First-principles data

compound	case	method	remark	result
Si dangling bond back-bonded to two Si atoms and one O atom near the interface of the HfO2/nitrided SiO2/Si(001) stack	0.4 Å deep in Si, interface 1, top SiO2/Si(001) interface	HSE06	one site in one model; this method failed its lab check	+1/0 trap level above the silicon valence band edge 0.29 eV; 0/-1 trap level above the silicon valence band edge 1.11 eV
SiO2 on Si(001) under 1.5% biaxial compression	Si dangling bond (backed by three Si, a centre of the Pb family) near the interface, at a depth of 0.9 Å in the Si from interface 1	TASK	one site in one model; the same calculation in HSE06 failed its lab check	0/-1 trap level above the silicon valence band edge 0.45 eV